Relaxed structures from a DFT study of ZnEt2 adsorbed on chlorinated α-Al2O3(0001), with 5.1 terminal Cl and 5.1 bridging OH per nm²

They can include metastable forms and reference structures, such as a clean host or a free molecule. Learned potentials proposed many of the starting structures, and made any amorphous part.

A slab (Al56C4Cl14H24O84Zn), relaxed in r2SCAN+rVV10 with the first 49 atoms held:
183
Lattice="12.5758 0 0 -6.2879 10.891 0 0 0 36" pbc="T T F"
Cl 7.958 1.451 5
Cl 3.473 2.996 5
Cl -1.035 4.543 5
Cl 7.07 6.114 5
Cl 2.557 7.667 5
Cl -1.926 9.218 5
Cl 6.163 10.778 5.001
H 1.761 1.189 6.833
H 9.84 2.751 6.829
H 5.354 4.301 6.833
H 0.86 5.86 6.831
H -3.632 7.416 6.831
H 4.453 8.972 6.831
H -0.038 10.528 6.832
Al 7.937 1.525 7.087
Al 3.446 3.079 7.087
Al -1.046 4.635 7.087
Al 7.04 6.192 7.087
Al 2.547 7.748 7.087
Al -1.944 9.303 7.087
Al 6.141 10.86 7.087
O 1.212 1.088 7.631
O 9.296 2.645 7.631
O 4.805 4.2 7.631
O 0.312 5.756 7.629
O -4.177 7.312 7.631
O 3.905 8.868 7.629
O -0.585 10.424 7.63
O 10.987 0.624 7.8
O 3.785 1.535 7.829
O 6.496 2.179 7.801
O -0.706 3.09 7.828
O 2.005 3.735 7.8
O 7.378 4.646 7.828
O -2.487 5.291 7.801
O 2.886 6.202 7.827
O 5.598 6.847 7.8
O -1.605 7.758 7.828
O 1.106 8.403 7.801
O 6.479 9.314 7.828
O -3.385 9.959 7.801
O 1.988 10.87 7.827
Al 5.338 1.126 8.641
Al 0.847 2.682 8.64
Al 8.931 4.238 8.641
Al 4.44 5.794 8.639
Al -0.051 7.349 8.64
Al -4.543 8.906 8.641
Al 3.542 10.462 8.64
Al 2.735 0.52 8.987
Al 10.819 2.076 8.985
Al 6.328 3.632 8.987
Al 1.837 5.187 8.986
Al -2.655 6.744 8.986
Al 5.43 8.299 8.986
Al 0.938 9.855 8.986
O 4.308 0.079 9.88
O 6.746 0.546 9.912
O 9.61 0.965 9.922
O -0.183 1.634 9.879
O 2.255 2.102 9.914
O 5.118 2.52 9.925
O 7.901 3.19 9.88
O 10.339 3.658 9.912
O 0.627 4.076 9.923
O 3.41 4.745 9.879
O 5.848 5.214 9.913
O 8.711 5.632 9.924
O -1.082 6.301 9.879
O 1.357 6.769 9.911
O 4.22 7.187 9.922
O 7.002 7.858 9.88
O -3.135 8.325 9.913
O -0.272 8.743 9.922
O 2.511 9.414 9.878
O 4.95 9.882 9.912
O -4.763 10.299 9.924
Al 12.562 0.004 10.737
Al 8.071 1.559 10.736
Al 3.58 3.115 10.739
Al -0.912 4.671 10.736
Al 7.173 6.227 10.739
Al 2.681 7.783 10.735
Al -1.81 9.338 10.737
Al 5.407 1.03 11.246
Al 0.917 2.585 11.245
Al 9 4.142 11.245
Al 4.51 5.697 11.245
Al 0.017 7.253 11.244
Al -4.473 8.809 11.246
Al 3.611 10.365 11.243
O 8.36 0.069 12.056
O 11.224 0.487 12.068
O 1.088 0.955 12.105
O 3.868 1.624 12.062
O 6.732 2.044 12.07
O 9.172 2.511 12.102
O -0.623 3.18 12.058
O 2.241 3.599 12.072
O 4.68 4.066 12.105
O 7.462 4.736 12.06
O -2.25 5.155 12.069
O 0.189 5.622 12.102
O 2.97 6.291 12.057
O 5.835 6.712 12.071
O 8.273 7.178 12.105
O -1.521 7.846 12.057
O 1.343 8.266 12.066
O 3.782 8.734 12.101
O 6.563 9.403 12.06
O -3.149 9.823 12.07
O -0.709 10.289 12.102
Al 2.66 0.512 13.005
Al 10.744 2.068 12.999
Al 6.253 3.624 13.004
Al 1.761 5.181 13
Al -2.73 6.735 13.002
Al 5.352 8.293 13.001
Al 0.864 9.846 13
Al 8.141 1.463 13.335
Al 3.649 3.02 13.341
Al -0.843 4.576 13.335
Al 7.242 6.131 13.34
Al 2.749 7.686 13.333
Al -1.74 9.241 13.335
Al -6.234 10.798 13.336
O 6.984 0.411 14.178
O 9.693 1.05 14.152
O 2.491 1.969 14.189
O 5.201 2.604 14.158
O -1.999 3.523 14.181
O 0.709 4.163 14.154
O 6.084 5.079 14.183
O 8.795 5.716 14.156
O 1.593 6.635 14.18
O 4.301 7.274 14.151
O -2.898 8.19 14.18
O -0.189 8.828 14.154
O 5.185 9.748 14.184
O -4.683 10.385 14.155
O 2.38 9.277 14.346
O -0.312 1.499 14.356
O 7.775 3.054 14.358
O 3.285 4.613 14.362
O -1.208 6.166 14.356
O 6.88 7.722 14.37
O -2.108 10.832 14.356
Al 5.543 1.058 14.896
Al 1.045 2.62 14.894
Al 9.135 4.173 14.9
Al 4.645 5.735 14.9
Al 0.151 7.286 14.899
Al -4.336 8.845 14.901
Al 3.738 10.396 14.894
H 11.716 1.396 15.153
H 7.233 2.943 15.159
H 2.735 4.511 15.158
H -1.75 6.057 15.157
H 6.332 7.611 15.167
H 1.843 9.171 15.151
H -2.64 10.715 15.163
Cl 5.542 1.114 16.982
Cl 1.001 2.717 16.985
Cl 9.133 4.25 16.987
Cl 4.659 5.849 16.984
Cl 0.139 7.36 16.986
Cl -4.294 8.964 16.988
Cl 3.678 10.458 16.978
H 3.704 3.104 18.284
H 6.242 10.753 18.45
H -1.142 1.999 19.242
C 3.757 3.172 19.372
C 0.062 0.188 19.489
H 4.742 3.585 19.618
Zn 1.805 0.994 19.703
H 4.306 1.107 19.733
H 3.012 3.911 19.678
H 10.505 0.608 19.782
C 11.474 1.108 19.876
C 3.523 1.811 20.035
H 6.316 10.161 20.088
H 11.554 1.455 20.909
H 3.625 1.907 21.123

A slab (Al56C4Cl14H24O84Zn), relaxed in r2SCAN+rVV10 with the first 49 atoms held:
183
Lattice="12.5758 0 0 -6.2879 10.891 0 0 0 36" pbc="T T F"
Cl 7.958 1.451 5
Cl 3.473 2.996 5
Cl -1.035 4.543 5
Cl 7.07 6.114 5
Cl 2.557 7.667 5
Cl -1.926 9.218 5
Cl 6.163 10.778 5.001
H 1.761 1.189 6.833
H 9.84 2.751 6.829
H 5.354 4.301 6.833
H 0.86 5.86 6.831
H -3.632 7.416 6.831
H 4.453 8.972 6.831
H -0.038 10.528 6.832
Al 7.937 1.525 7.087
Al 3.446 3.079 7.087
Al -1.046 4.635 7.087
Al 7.04 6.192 7.087
Al 2.547 7.748 7.087
Al -1.944 9.303 7.087
Al 6.141 10.86 7.087
O 1.212 1.088 7.631
O 9.296 2.645 7.631
O 4.805 4.2 7.631
O 0.312 5.756 7.629
O -4.177 7.312 7.631
O 3.905 8.868 7.629
O -0.585 10.424 7.63
O 10.987 0.624 7.8
O 3.785 1.535 7.829
O 6.496 2.179 7.801
O -0.706 3.09 7.828
O 2.005 3.735 7.8
O 7.378 4.646 7.828
O -2.487 5.291 7.801
O 2.886 6.202 7.827
O 5.598 6.847 7.8
O -1.605 7.758 7.828
O 1.106 8.403 7.801
O 6.479 9.314 7.828
O -3.385 9.959 7.801
O 1.988 10.87 7.827
Al 5.338 1.126 8.641
Al 0.847 2.682 8.64
Al 8.931 4.238 8.641
Al 4.44 5.794 8.639
Al -0.051 7.349 8.64
Al -4.543 8.906 8.641
Al 3.542 10.462 8.64
Al 2.735 0.52 8.987
Al 10.819 2.077 8.985
Al 6.328 3.632 8.987
Al 1.836 5.188 8.986
Al -2.655 6.744 8.986
Al 5.43 8.299 8.986
Al 0.938 9.855 8.986
O 4.308 0.078 9.88
O 6.746 0.546 9.913
O 9.61 0.964 9.922
O -0.184 1.634 9.878
O 2.255 2.102 9.912
O 5.118 2.52 9.923
O 7.9 3.19 9.88
O 10.339 3.658 9.912
O 0.627 4.076 9.922
O 3.409 4.746 9.878
O 5.848 5.214 9.912
O 8.711 5.632 9.924
O -1.082 6.302 9.88
O 1.357 6.769 9.912
O 4.22 7.188 9.923
O 7.003 7.857 9.88
O -3.134 8.325 9.914
O -0.271 8.743 9.924
O 2.511 9.413 9.879
O 4.95 9.881 9.912
O -4.762 10.299 9.924
Al 12.562 0.003 10.735
Al 8.071 1.559 10.737
Al 3.58 3.116 10.735
Al -0.912 4.671 10.735
Al 7.173 6.227 10.738
Al 2.681 7.783 10.737
Al -1.809 9.338 10.739
Al 5.408 1.03 11.246
Al 0.916 2.586 11.243
Al 9 4.141 11.245
Al 4.509 5.698 11.244
Al 0.017 7.253 11.245
Al -4.473 8.809 11.246
Al 3.611 10.365 11.244
O 8.36 0.068 12.057
O 11.224 0.487 12.068
O 1.087 0.955 12.101
O 3.867 1.623 12.056
O 6.733 2.044 12.069
O 9.171 2.51 12.102
O -0.623 3.179 12.055
O 2.241 3.6 12.068
O 4.68 4.067 12.1
O 7.461 4.736 12.06
O -2.25 5.155 12.068
O 0.19 5.622 12.103
O 2.97 6.292 12.059
O 5.834 6.712 12.07
O 8.274 7.179 12.106
O -1.521 7.847 12.062
O 1.342 8.267 12.07
O 3.781 8.734 12.102
O 6.563 9.403 12.058
O -3.148 9.823 12.073
O -0.71 10.289 12.105
Al 2.658 0.514 12.999
Al 10.744 2.068 12.999
Al 6.251 3.625 13.002
Al 1.762 5.179 13.003
Al -2.729 6.734 13.004
Al 5.353 8.292 12.999
Al 0.863 9.847 13.001
Al 8.141 1.463 13.336
Al 3.647 3.019 13.332
Al -0.842 4.573 13.333
Al 7.241 6.13 13.339
Al 2.749 7.687 13.337
Al -1.74 9.244 13.341
Al -6.233 10.799 13.334
O 5.198 2.607 14.147
O 6.983 0.41 14.178
O 9.693 1.049 14.153
O 2.491 1.968 14.179
O -1.999 3.521 14.175
O 0.708 4.16 14.155
O 6.083 5.081 14.184
O 8.793 5.716 14.157
O 1.593 6.636 14.185
O 4.303 7.274 14.154
O -2.897 8.191 14.187
O -0.187 8.828 14.159
O 5.187 9.746 14.181
O -4.681 10.387 14.151
O -0.31 1.499 14.356
O 7.774 3.052 14.362
O 3.28 4.61 14.351
O -1.211 6.163 14.353
O 6.878 7.722 14.363
O 2.386 9.279 14.356
O -2.102 10.835 14.369
Al 5.546 1.07 14.898
Al 1.05 2.618 14.899
Al 9.137 4.171 14.897
Al 4.638 5.73 14.898
Al 0.147 7.282 14.9
Al -4.341 8.846 14.893
Al 3.746 10.398 14.899
H 11.721 1.391 15.156
H 7.238 2.934 15.167
H 2.743 4.5 15.156
H -1.746 6.046 15.159
H 6.326 7.617 15.158
H 1.838 9.175 15.154
H -2.649 10.727 15.167
Cl 5.592 1.213 16.979
Cl 1.05 2.692 16.986
Cl 9.171 4.25 16.982
Cl 4.596 5.804 16.983
Cl 0.1 7.34 16.989
Cl -4.347 8.975 16.983
Cl 3.74 10.479 16.985
H 7.425 6.349 18.276
H -1.422 9.627 18.523
H 2.83 0.106 19.151
C 7.345 6.279 19.362
C -1.825 9.591 19.54
H 6.822 5.342 19.582
H 4.293 0.877 19.745
H 9.331 5.491 19.721
H 6.693 7.095 19.684
Zn -2.842 7.96 19.735
C -2.616 10.871 19.837
C 8.719 6.344 20.036
H -0.95 9.532 20.199
H -3.026 10.872 20.849
H 8.605 6.232 21.121

A slab (Al56C4Cl14H24O84Zn), relaxed in r2SCAN+rVV10 with the first 49 atoms held:
183
Lattice="12.5758 0 0 -6.2879 10.891 0 0 0 36" pbc="T T F"
Cl 7.958 1.451 5
Cl 3.473 2.996 5
Cl -1.035 4.543 5
Cl 7.07 6.114 5
Cl 2.557 7.667 5
Cl -1.926 9.218 5
Cl 6.163 10.778 5.001
H 1.761 1.189 6.833
H 9.84 2.751 6.829
H 5.354 4.301 6.833
H 0.86 5.86 6.831
H -3.632 7.416 6.831
H 4.453 8.972 6.831
H -0.038 10.528 6.832
Al 7.937 1.525 7.087
Al 3.446 3.079 7.087
Al -1.046 4.635 7.087
Al 7.04 6.192 7.087
Al 2.547 7.748 7.087
Al -1.944 9.303 7.087
Al 6.141 10.86 7.087
O 1.212 1.088 7.631
O 9.296 2.645 7.631
O 4.805 4.2 7.631
O 0.312 5.756 7.629
O -4.177 7.312 7.631
O 3.905 8.868 7.629
O -0.585 10.424 7.63
O 10.987 0.624 7.8
O 3.785 1.535 7.829
O 6.496 2.179 7.801
O -0.706 3.09 7.828
O 2.005 3.735 7.8
O 7.378 4.646 7.828
O -2.487 5.291 7.801
O 2.886 6.202 7.827
O 5.598 6.847 7.8
O -1.605 7.758 7.828
O 1.106 8.403 7.801
O 6.479 9.314 7.828
O -3.385 9.959 7.801
O 1.988 10.87 7.827
Al 5.338 1.126 8.641
Al 0.847 2.682 8.64
Al 8.931 4.238 8.641
Al 4.44 5.794 8.639
Al -0.051 7.349 8.64
Al -4.543 8.906 8.641
Al 3.542 10.462 8.64
Al 2.735 0.52 8.987
Al 10.819 2.076 8.986
Al 6.328 3.632 8.987
Al 1.837 5.187 8.985
Al -2.655 6.744 8.986
Al 5.429 8.3 8.985
Al 0.938 9.856 8.986
O 4.308 0.079 9.88
O 6.747 0.547 9.915
O 9.609 0.964 9.925
O -0.184 1.634 9.879
O 2.255 2.102 9.912
O 5.12 2.52 9.925
O 7.901 3.189 9.881
O 10.339 3.657 9.913
O 0.627 4.076 9.922
O 3.41 4.745 9.878
O 5.848 5.214 9.911
O 8.712 5.631 9.923
O -1.082 6.302 9.879
O 1.356 6.769 9.911
O 4.22 7.188 9.921
O 7.002 7.858 9.878
O -3.135 8.326 9.911
O -0.272 8.744 9.923
O 2.511 9.415 9.88
O 4.949 9.882 9.912
O -4.763 10.3 9.923
Al 12.562 0.003 10.736
Al 8.072 1.559 10.742
Al 3.58 3.115 10.736
Al -0.911 4.671 10.737
Al 7.173 6.227 10.734
Al 2.681 7.783 10.735
Al -1.81 9.338 10.736
Al 5.409 1.029 11.246
Al 0.916 2.585 11.244
Al 9.001 4.141 11.246
Al 4.509 5.697 11.242
Al 0.018 7.253 11.244
Al -4.474 8.809 11.244
Al 3.61 10.365 11.245
O 8.36 0.069 12.066
O 11.223 0.487 12.07
O 1.088 0.954 12.102
O 3.87 1.624 12.059
O 6.734 2.044 12.077
O 9.171 2.51 12.108
O -0.622 3.179 12.057
O 2.242 3.599 12.068
O 4.68 4.067 12.102
O 7.459 4.734 12.055
O -2.249 5.156 12.069
O 0.189 5.621 12.102
O 2.97 6.291 12.055
O 5.834 6.711 12.067
O 8.272 7.179 12.098
O -1.522 7.846 12.058
O 1.343 8.267 12.067
O 3.782 8.733 12.101
O 6.563 9.403 12.056
O -3.148 9.823 12.067
O -0.708 10.29 12.106
Al 2.66 0.511 13.001
Al 10.745 2.067 13.003
Al 6.251 3.627 12.998
Al 1.761 5.179 12.998
Al -2.732 6.736 13.001
Al 5.355 8.291 13
Al 0.863 9.846 13.007
Al 8.142 1.466 13.348
Al 3.648 3.02 13.336
Al -0.841 4.575 13.336
Al 7.239 6.132 13.331
Al 2.75 7.684 13.331
Al -1.742 9.24 13.334
Al -6.232 10.798 13.335
O 8.79 5.719 14.14
O 6.983 0.414 14.195
O 9.695 1.046 14.165
O 2.493 1.968 14.183
O 5.203 2.609 14.155
O -1.999 3.521 14.177
O 0.712 4.16 14.154
O 6.085 5.08 14.18
O 1.593 6.633 14.175
O 4.302 7.273 14.153
O -2.9 8.191 14.181
O -0.192 8.827 14.154
O 5.187 9.746 14.18
O -4.681 10.384 14.153
O -0.309 1.498 14.354
O 7.786 3.059 14.382
O 3.284 4.611 14.356
O -1.207 6.161 14.367
O 6.875 7.722 14.354
O 2.38 9.274 14.351
O -2.11 10.832 14.351
Al 5.532 1.063 14.893
Al 1.05 2.617 14.899
Al 9.147 4.19 14.9
Al 4.643 5.731 14.898
Al 0.154 7.284 14.896
Al -4.342 8.841 14.899
Al 3.743 10.388 14.897
H 11.722 1.393 15.153
H 7.224 2.96 15.169
H 2.737 4.505 15.155
H -1.74 6.037 15.175
H 6.333 7.613 15.156
H 1.851 9.152 15.16
H -2.651 10.725 15.153
Cl 5.441 1.145 16.983
Cl 1.025 2.692 16.986
Cl 9.254 4.404 16.973
Cl 4.641 5.81 16.985
Cl 0.203 7.386 16.981
Cl -4.357 8.926 16.985
Cl 3.721 10.403 16.986
H 8.347 1.764 18.081
H -1.518 9.402 18.435
C 8.196 1.757 19.166
H 7.55 2.619 19.374
C -1.498 9.384 19.526
Zn 7.21 0.149 19.589
H 10.055 2.842 19.576
H 10.219 1.094 19.665
H 0.501 8.574 19.74
H -2.013 8.469 19.838
C 9.541 1.923 19.878
H -2.105 10.226 19.868
C -0.066 9.451 20.069
H 9.422 1.966 20.963
H -0.081 9.393 21.164

The free adsorbate (C4H10Zn), relaxed in r2SCAN+rVV10:
15
C4H10Zn
Zn 0.557 -0.328 0.111
C -1.778 -2.014 -0.378
C -0.464 -1.938 0.408
H -2.321 -2.944 -0.179
H -2.451 -1.192 -0.125
H -1.61 -1.967 -1.456
H 0.17 -2.797 0.16
H -0.665 -2.025 1.482
C 0.813 2.582 0.186
C 1.557 1.295 -0.191
H 0.538 2.598 1.243
H 1.42 3.474 0
H -0.11 2.7 -0.385
H 1.85 1.328 -1.246
H 2.496 1.228 0.371
